Computed values

According to GGA-PBEsol, MgZnO2 [Cmmm] (-1.5% biaxial strain in the (001) plane) has a ΔE vs. the undeformed cell of 2.231 meV atom⁻¹ and a half-trace of the in-plane stress tensor (compression negative) of -1.788 GPa. At the CHGNet 0.3.0 (machine-learned potential) level, ScMnAsO [P4/nmm, tetragonal] (under biaxial strain of +0.5% in the (001) plane) shows a ΔE vs. the undeformed cell of 0.382 meV atom⁻¹ and a half-trace of the in-plane stress tensor (compression negative) of 0.717 GPa. At the GGA-PBEsol level, K2Li3I5 [C2/m] (+1.8% shear strain between [001] and [010]) shows a ΔE vs. the undeformed cell of 0.249 meV atom⁻¹ and a shear stress of 0.133 GPa. At the PET-MAD-S 1.6 (machine-learned potential) level, Zr2N2Te [P63/mmc] (-2% biaxial strain in the (0001) plane) shows a ΔE vs. the undeformed cell of 12.53 meV atom⁻¹ and a half-trace of the in-plane stress tensor (compression negative) of -6.217 GPa. According to GGA-PBEsol, cadmium arsenide (CdAs2) [I4122, tetragonal] (-0.8% uniaxial deformation along [001]) has a ΔE vs. the undeformed cell of 0.300 meV atom⁻¹ and a uniaxial stress (+ tensile, − compressive) of -0.488 GPa. At the SG4 level, MgAg2SiTe4 [I-42m, tetragonal] (under biaxial strain of -3% in the (100) plane) shows a ΔE vs. the undeformed cell of 6.533 meV atom⁻¹ and a half-trace of the in-plane stress tensor (compression negative) of -1.132 GPa. According to r2SCAN+D3(BJ)-ATM, cubic SrTiO3 [Pm-3m, cubic] (+3.38% [110]/[001] shear strain) has a ΔE vs. the undeformed cell of 5.221 meV atom⁻¹ and a shear stress of 4.175 GPa. At the GGA-PBEsol level, Y2O2Se [P-3m1] (-3% uniaxial strain along [11-20], other dimensions held) shows a ΔE vs. the undeformed cell of 10.29 meV atom⁻¹ and a uniaxial stress (+ tensile, − compressive) of -6.511 GPa. At the r²SCAN level, GaAl4AsSb4 [R3m] (-1.5% biaxial strain in the (0001) plane) shows a ΔE vs. the undeformed cell of 5.061 meV atom⁻¹ and a half-trace of the in-plane stress tensor (compression negative) of -1.966 GPa. According to MEAM (force field), L12-ordered CoPt3 (+2.4% [110]/[001] shear strain) has a ΔE vs. the undeformed cell of 2.401 meV atom⁻¹ and a shear stress of 2.236 GPa. According to LDA, zincblende ZnS [F-43m, cubic] (+6.75% [110]/[001] shear strain) has a ΔE vs. the undeformed cell of 13.70 meV atom⁻¹ and a shear stress of 3.499 GPa. At the GGA-PBEsol level, AlBAs2 [P-4m2, tetragonal] (-0.8% uniaxial deformation along [001]) shows a ΔE vs. the undeformed cell of 0.557 meV atom⁻¹ and a uniaxial stress (+ tensile, − compressive) of -1.201 GPa. According to PET-MAD-S 1.6 (machine-learned potential), gallium aluminum nitride (GaAlN2) [P4/nmm, tetragonal] (+4.5% [110]/[001] shear strain) has a ΔE vs. the undeformed cell of 14.34 meV atom⁻¹ and a shear stress of 11.60 GPa. According to vdW-DF3-opt2, rhombohedral BaTiO3 (uniaxial [11-20] strain of +1.5%, laterally clamped) has a ΔE vs. the undeformed cell of 2.126 meV atom⁻¹ and a uniaxial stress (+ tensile, − compressive) of 3.632 GPa. According to r²SCAN, cadmium zinc selenide (CdZn3Se4) [R3m, rhombohedral] (under biaxial strain of +1.2% in the (11-20) plane) has a ΔE vs. the undeformed cell of 2.403 meV atom⁻¹ and a half-trace of the in-plane stress tensor (compression negative) of 1.317 GPa. According to r²SCAN, gallium aluminum nitride (GaAl3N4) [R-3m, rhombohedral] (biaxially strained by -3% in the (0001) plane, cell otherwise fixed) has a ΔE vs. the undeformed cell of 39.01 meV atom⁻¹ and a half-trace of the in-plane stress tensor (compression negative) of -25.66 GPa. According to PET-OMat-S (machine-learned potential), nickel silver nitride (Ni3AgN) [Pm-3m, cubic] (under biaxial strain of +1.5% in the (001) plane) has a ΔE vs. the undeformed cell of 4.465 meV atom⁻¹ and a half-trace of the in-plane stress tensor (compression negative) of 4.127 GPa. According to rMS-RPBEl, Ag2CdSiSe4 [I-42m, tetragonal] (+0.5% uniaxial deformation along [001]) has a ΔE vs. the undeformed cell of 0.044 meV atom⁻¹ and a uniaxial stress (+ tensile, − compressive) of 0.149 GPa. At the r²SCAN level, hexagonal-diamond Ge [P63/mmc, hexagonal] (+3% [0001]/[11-20] shear strain) shows a ΔE vs. the undeformed cell of 2.862 meV atom⁻¹ and a shear stress of 1.337 GPa. At the r2SCAN+D3(BJ) level, sodium silver aluminum sulfide (NaAgAl2S4) [I-4, tetragonal] (under biaxial strain of +2% in the (001) plane) shows a ΔE vs. the undeformed cell of 2.082 meV atom⁻¹ and a half-trace of the in-plane stress tensor (compression negative) of 0.777 GPa. At the GFN1-xTB (tight binding) level, GeSi7 [P-4m2, tetragonal] (-1.5% uniaxial deformation along [001]) shows a ΔE vs. the undeformed cell of 1.317 meV atom⁻¹ and a uniaxial stress (+ tensile, − compressive) of -1.255 GPa. At the r2SCAN+D3(BJ) level, HfZr3Se6Te2 [P3m1, trigonal] (under biaxial strain of +1.5% in the (0001) plane) shows a ΔE vs. the undeformed cell of 4.204 meV atom⁻¹, a half-trace of the in-plane stress tensor (compression negative) of 1.665 GPa and a near-Fermi-level density of states (DOS, window half-width ≈ 0.4 eV) of 0.180 states/eV per atom. According to MACE-MPA-0 (machine-learned potential), intermetallic NiSn4 [I4/mmm, tetragonal] (under biaxial strain of -1.2% in the (001) plane) has a ΔE vs. the undeformed cell of 3.201 meV atom⁻¹ and a half-trace of the in-plane stress tensor (compression negative) of -1.810 GPa. At the PET-OMAD-S (machine-learned potential) level, strontium iridium germanide (SrIrGe2) [R-3m, rhombohedral] (under biaxial strain of +1.5% in the (0001) plane) shows a ΔE vs. the undeformed cell of 6.495 meV atom⁻¹ and a half-trace of the in-plane stress tensor (compression negative) of 3.352 GPa. At the GGA-PBEsol level, indium telluride (In2Te5) [I4/m, tetragonal] (under biaxial strain of -3% in the (001) plane) shows a ΔE vs. the undeformed cell of 10.08 meV atom⁻¹ and a half-trace of the in-plane stress tensor (compression negative) of -1.839 GPa. According to GGA-PBEsol, bismuth tin oxide (Bi12SnO20) [I23, cubic] (-1.2% uniaxial deformation along [111]) has a ΔE vs. the undeformed cell of 0.504 meV atom⁻¹ and a uniaxial stress (+ tensile, − compressive) of -0.836 GPa. According to r²SCAN, tin silicide (SnSi3) [P-4m2, tetragonal] (-1.5% uniaxial deformation along [100]) has a ΔE vs. the undeformed cell of 2.285 meV atom⁻¹ and a uniaxial stress (+ tensile, − compressive) of -2.118 GPa. According to CHGNet 0.3.0 (machine-learned potential), SnSi7 [P3m1] (-2.4% uniaxial strain along [1-100]) has a ΔE vs. the undeformed cell of 1.930 meV atom⁻¹ and a uniaxial stress (+ tensile, − compressive) of -1.303 GPa. According to Stillinger-Weber (force field), cubic GaN (under biaxial strain of +2.4% in the (110) plane) has a ΔE vs. the undeformed cell of 15.89 meV atom⁻¹ and a half-trace of the in-plane stress tensor (compression negative) of 9.075 GPa. According to MACE-MPA-0 (machine-learned potential), CsPbBr3 [I4/mcm] (+1.6% biaxial strain in the (110) plane, other dimensions held) has a ΔE vs. the undeformed cell of 3.109 meV atom⁻¹ and a half-trace of the in-plane stress tensor (compression negative) of 0.711 GPa. At the r²SCAN level, tetragonal HfO2 (under biaxial strain of -2.4% in the (001) plane) shows a ΔE vs. the undeformed cell of 26.54 meV atom⁻¹ and a half-trace of the in-plane stress tensor (compression negative) of -16.32 GPa. According to PET-OMAD-S (machine-learned potential), Cd5SSeTe3 [R3m] (-1.6% uniaxial strain along [0001]) has a ΔE vs. the undeformed cell of 1.338 meV atom⁻¹ and a uniaxial stress (+ tensile, − compressive) of -0.852 GPa.